Relaxed structures from a DFT study of interstitial C in C (Fd-3m)

They can include metastable forms, forms that only their symmetry keeps from distorting, and reference structures, such as a clean host or a free molecule. Many lattices were held, and may come from another functional. Learned potentials proposed many of the starting structures, and made any amorphous part.

A supercell with the defect (97 C atoms, charge -2), relaxed in r2SCAN:
97
Lattice="-7.1196 3.5598 3.5598 -7.1196 -5.3397 1.7799 0 1.7799 8.8994" pbc="T T T"
C -4.041 -2.218 1.343
C -2.243 -0.493 1.348
C -4.935 -3.115 2.237
C -3.135 -1.352 2.233
C -4.849 0.49 2.211
C -1.316 0.353 2.274
C -7.572 -4.266 3.109
C -5.844 -2.182 3.052
C -4.006 -0.445 3.107
C -7.549 -0.341 3.123
C -2.197 1.336 3.09
C -5.751 1.353 3.108
C -7.118 -2.862 3.567
C -10.174 -3.071 3.964
C -4.93 -1.35 3.999
C -3.106 0.444 3.987
C -6.661 0.485 4.009
C -8.462 2.208 4.006
C -4.861 2.217 4.005
C -8.514 -1.153 4.09
C -7.634 -2.173 4.838
C -11.108 -2.207 4.89
C -4.021 -2.234 4.895
C -9.376 -0.35 4.95
C -5.789 -0.446 4.885
C -2.218 -0.448 4.875
C -7.559 1.347 4.909
C -3.986 1.321 4.879
C -5.734 3.073 4.902
C -1.334 0.432 5.747
C -8.452 -3.104 5.757
C -13.743 -1.433 5.803
C -6.685 -1.35 5.752
C -10.247 -1.309 5.799
C -3.133 -1.322 5.77
C -4.898 0.439 5.777
C -8.467 0.478 5.818
C -6.665 2.214 5.797
C -3.103 2.204 5.773
C -2.219 1.278 6.623
C -7.554 -3.996 6.651
C -9.345 -2.223 6.668
C -5.793 -2.235 6.662
C -7.572 -0.451 6.672
C -11.143 -0.444 6.695
C -4.021 -0.449 6.665
C -9.348 1.34 6.701
C -5.785 1.323 6.672
C -7.552 3.082 6.71
C -3.134 0.429 7.548
C -6.683 -3.106 7.564
C -12.009 -1.346 7.594
C -8.462 -1.338 7.57
C -4.932 -1.325 7.564
C -10.246 0.44 7.582
C -6.689 0.44 7.564
C -8.451 2.221 7.574
C -4.9 2.213 7.561
C -6.644 4.013 7.559
C -11.103 -2.247 8.448
C -4.046 1.286 8.446
C -7.568 1.357 8.439
C -7.593 -2.229 8.472
C -12.833 -0.506 8.511
C -9.334 -0.45 8.474
C -5.819 -0.448 8.466
C -5.777 3.125 8.453
C -8.482 -3.2 9.282
C -12.01 0.409 9.346
C -4.925 0.442 9.338
C -8.455 0.511 9.326
C -3.168 2.152 9.316
C -6.658 2.253 9.326
C -10.215 -1.368 9.362
C -6.732 -1.316 9.395
C -9.405 -2.411 10.16
C -7.503 -0.201 10.219
C -9.357 1.382 10.221
C -5.733 1.424 10.21
C -7.553 3.128 10.21
C -3.958 3.143 10.211
C -5.812 -2.232 10.261
C -11.086 -0.437 10.261
C -8.506 -1.976 11.09
C -11.995 -1.322 11.123
C -10.254 0.524 11.14
C -6.596 0.62 11.067
C -8.46 2.267 11.115
C -6.664 3.997 11.11
C -8.213 -0.708 11.37
C -12.899 -0.435 12.01
C -11.16 1.375 12.014
C -9.361 3.126 12.011
C -7.55 4.846 11.995
C -9.354 -0.181 12.084
C -12.03 0.461 12.908
C -10.274 2.263 12.918

A supercell with the defect (97 C atoms, charge -2), relaxed in HSE06:
97
Lattice="-7.1196 3.5598 3.5598 -7.1196 -5.3397 1.7799 0 1.7799 8.8994" pbc="T T T"
C -4.041 -2.218 1.343
C -2.243 -0.491 1.348
C -4.934 -3.115 2.237
C -3.135 -1.352 2.233
C -4.849 0.49 2.211
C -1.317 0.354 2.274
C -7.57 -4.264 3.11
C -5.846 -2.181 3.05
C -4.007 -0.446 3.107
C -7.55 -0.344 3.123
C -2.197 1.336 3.09
C -5.752 1.352 3.108
C -7.128 -2.856 3.557
C -10.174 -3.069 3.964
C -4.931 -1.35 3.999
C -3.106 0.444 3.987
C -6.661 0.485 4.01
C -8.462 2.209 4.006
C -4.86 2.216 4.004
C -8.513 -1.153 4.089
C -7.635 -2.172 4.837
C -11.108 -2.207 4.89
C -4.022 -2.234 4.896
C -5.79 -0.445 4.885
C -2.219 -0.448 4.875
C -7.559 1.347 4.909
C -3.986 1.321 4.88
C -5.734 3.072 4.902
C -9.377 -0.35 4.95
C -1.333 0.432 5.747
C -8.451 -3.104 5.756
C -13.742 -1.432 5.802
C -6.685 -1.35 5.751
C -10.246 -1.309 5.798
C -3.133 -1.322 5.77
C -4.898 0.439 5.777
C -8.467 0.479 5.818
C -6.664 2.214 5.797
C -3.102 2.204 5.773
C -2.219 1.278 6.623
C -7.554 -3.996 6.652
C -9.344 -2.223 6.668
C -5.793 -2.235 6.662
C -7.572 -0.451 6.671
C -11.144 -0.445 6.696
C -4.021 -0.449 6.665
C -9.349 1.341 6.701
C -5.785 1.323 6.672
C -7.551 3.082 6.711
C -3.134 0.429 7.548
C -6.683 -3.106 7.564
C -12.007 -1.349 7.594
C -8.462 -1.338 7.569
C -4.932 -1.324 7.563
C -10.246 0.44 7.582
C -6.688 0.44 7.563
C -8.451 2.221 7.574
C -4.899 2.213 7.561
C -6.644 4.011 7.561
C -11.103 -2.248 8.448
C -4.046 1.286 8.446
C -7.567 1.357 8.439
C -7.593 -2.229 8.472
C -12.831 -0.508 8.513
C -9.335 -0.45 8.474
C -5.819 -0.448 8.466
C -5.777 3.124 8.454
C -8.481 -3.2 9.283
C -12.008 0.409 9.349
C -4.926 0.442 9.339
C -8.456 0.51 9.326
C -3.168 2.151 9.317
C -6.658 2.252 9.327
C -10.216 -1.368 9.361
C -6.731 -1.315 9.395
C -9.408 -2.412 10.157
C -7.501 -0.201 10.217
C -9.357 1.382 10.221
C -5.732 1.424 10.209
C -7.554 3.127 10.21
C -3.957 3.143 10.21
C -5.812 -2.232 10.261
C -11.086 -0.437 10.261
C -8.505 -1.977 11.09
C -11.995 -1.322 11.123
C -10.254 0.524 11.139
C -6.596 0.62 11.068
C -8.46 2.266 11.115
C -6.663 3.997 11.11
C -8.211 -0.707 11.372
C -12.899 -0.436 12.01
C -11.16 1.375 12.015
C -9.36 3.126 12.012
C -7.55 4.847 11.996
C -9.356 -0.182 12.086
C -12.03 0.461 12.908
C -10.274 2.263 12.917

A supercell with the defect (97 C atoms, charge -2), relaxed in PBEsol:
97
Lattice="-7.1196 3.5598 3.5598 -7.1196 -5.3397 1.7799 0 1.7799 8.8994" pbc="T T T"
C -4.042 -2.218 1.343
C -2.243 -0.491 1.348
C -4.934 -3.115 2.237
C -3.136 -1.352 2.233
C -4.848 0.491 2.211
C -1.319 0.354 2.275
C -7.566 -4.266 3.115
C -5.841 -2.183 3.054
C -4.006 -0.445 3.107
C -7.549 -0.345 3.123
C -2.197 1.336 3.09
C -5.751 1.353 3.107
C -7.112 -2.864 3.573
C -10.172 -3.072 3.962
C -4.929 -1.349 3.999
C -3.106 0.444 3.987
C -6.66 0.486 4.01
C -8.462 2.209 4.006
C -4.86 2.216 4.004
C -8.511 -1.152 4.09
C -7.632 -2.173 4.841
C -11.108 -2.206 4.89
C -4.021 -2.233 4.895
C -5.789 -0.445 4.886
C -2.219 -0.449 4.875
C -7.559 1.348 4.909
C -3.986 1.32 4.879
C -5.733 3.072 4.901
C -9.377 -0.349 4.951
C -1.333 0.431 5.747
C -8.452 -3.104 5.758
C -13.742 -1.432 5.8
C -10.246 -1.31 5.798
C -6.685 -1.35 5.753
C -3.133 -1.322 5.77
C -4.898 0.44 5.777
C -8.466 0.479 5.819
C -6.665 2.215 5.797
C -3.103 2.204 5.772
C -2.22 1.277 6.623
C -7.555 -3.997 6.652
C -9.344 -2.223 6.668
C -5.793 -2.234 6.662
C -7.572 -0.451 6.672
C -11.143 -0.444 6.694
C -4.022 -0.45 6.666
C -9.349 1.341 6.701
C -5.785 1.322 6.672
C -7.551 3.081 6.712
C -3.134 0.429 7.548
C -6.684 -3.106 7.564
C -12.009 -1.346 7.592
C -8.463 -1.338 7.569
C -4.933 -1.324 7.564
C -10.246 0.44 7.581
C -6.689 0.44 7.564
C -8.451 2.22 7.574
C -4.9 2.213 7.56
C -6.646 4.014 7.558
C -11.105 -2.247 8.447
C -4.047 1.285 8.445
C -7.567 1.357 8.439
C -7.593 -2.229 8.472
C -12.834 -0.505 8.51
C -9.335 -0.45 8.473
C -5.82 -0.448 8.467
C -5.776 3.126 8.452
C -8.481 -3.199 9.281
C -12.011 0.411 9.346
C -4.926 0.442 9.339
C -8.457 0.51 9.325
C -3.168 2.153 9.318
C -6.658 2.253 9.326
C -10.218 -1.367 9.359
C -6.734 -1.318 9.397
C -9.412 -2.411 10.153
C -7.5 -0.203 10.215
C -9.357 1.381 10.221
C -5.732 1.425 10.209
C -7.553 3.127 10.21
C -3.956 3.144 10.21
C -5.812 -2.232 10.26
C -11.086 -0.436 10.26
C -8.508 -1.979 11.091
C -11.995 -1.322 11.122
C -10.255 0.524 11.138
C -6.596 0.62 11.069
C -8.46 2.265 11.115
C -6.663 3.996 11.109
C -8.21 -0.704 11.372
C -12.899 -0.435 12.01
C -11.161 1.375 12.015
C -9.361 3.126 12.012
C -7.551 4.847 11.995
C -9.358 -0.183 12.087
C -12.03 0.461 12.908
C -10.274 2.263 12.917

A supercell with the defect (97 C atoms, charge -2), relaxed in RPBE:
97
Lattice="-7.1196 3.5598 3.5598 -7.1196 -5.3397 1.7799 0 1.7799 8.8994" pbc="T T T"
C -4.041 -2.218 1.343
C -2.243 -0.491 1.348
C -4.934 -3.115 2.237
C -3.136 -1.352 2.233
C -4.848 0.491 2.211
C -1.318 0.353 2.275
C -7.566 -4.266 3.115
C -5.84 -2.183 3.055
C -4.006 -0.445 3.107
C -7.549 -0.345 3.123
C -2.197 1.336 3.09
C -5.751 1.353 3.107
C -7.11 -2.865 3.576
C -10.173 -3.072 3.962
C -4.929 -1.349 3.999
C -3.106 0.444 3.987
C -6.66 0.485 4.01
C -8.462 2.209 4.006
C -4.86 2.216 4.004
C -8.511 -1.153 4.09
C -7.631 -2.174 4.842
C -11.108 -2.207 4.89
C -4.021 -2.233 4.895
C -5.789 -0.445 4.886
C -2.219 -0.449 4.875
C -7.559 1.348 4.909
C -3.986 1.32 4.879
C -5.733 3.072 4.901
C -9.377 -0.35 4.951
C -1.334 0.431 5.747
C -8.451 -3.104 5.758
C -13.742 -1.432 5.8
C -10.246 -1.31 5.798
C -6.685 -1.35 5.753
C -3.133 -1.322 5.77
C -4.898 0.44 5.776
C -8.466 0.479 5.819
C -6.665 2.215 5.797
C -3.104 2.205 5.772
C -2.22 1.278 6.623
C -7.555 -3.996 6.652
C -9.345 -2.223 6.668
C -5.793 -2.234 6.662
C -7.572 -0.451 6.672
C -11.144 -0.444 6.694
C -4.022 -0.45 6.666
C -9.349 1.341 6.701
C -5.784 1.322 6.672
C -7.551 3.081 6.712
C -3.134 0.429 7.548
C -6.684 -3.105 7.564
C -12.01 -1.345 7.592
C -8.462 -1.338 7.569
C -4.933 -1.324 7.564
C -10.246 0.44 7.581
C -6.688 0.44 7.564
C -8.451 2.22 7.574
C -4.9 2.214 7.56
C -6.646 4.014 7.558
C -11.105 -2.246 8.448
C -4.047 1.285 8.445
C -7.567 1.357 8.439
C -7.593 -2.229 8.472
C -12.837 -0.502 8.507
C -9.335 -0.45 8.473
C -5.82 -0.448 8.467
C -5.776 3.126 8.452
C -8.481 -3.199 9.282
C -12.012 0.411 9.345
C -4.926 0.441 9.338
C -8.457 0.509 9.324
C -3.168 2.153 9.317
C -6.658 2.253 9.326
C -10.218 -1.366 9.36
C -6.733 -1.318 9.396
C -9.411 -2.41 10.154
C -7.5 -0.204 10.215
C -9.357 1.381 10.221
C -5.732 1.424 10.209
C -7.553 3.127 10.21
C -3.956 3.144 10.21
C -5.812 -2.232 10.26
C -11.087 -0.436 10.259
C -8.509 -1.98 11.094
C -11.995 -1.321 11.122
C -10.255 0.524 11.138
C -6.595 0.619 11.069
C -8.46 2.265 11.114
C -6.663 3.997 11.109
C -8.21 -0.705 11.372
C -12.899 -0.435 12.01
C -11.161 1.375 12.015
C -9.361 3.126 12.011
C -7.551 4.847 11.995
C -9.358 -0.183 12.086
C -12.03 0.461 12.908
C -10.274 2.263 12.917
